Calculated properties

Task: estimate the DFT-HSE06 result for YSc₃P₄ in Pm-3m, No. 221 (remark: doubtful: it includes the strain energy of another functional's geometry).
Answer: energy of mixing from ScP and YP in the Fm-3m structure 41.76 meV/atom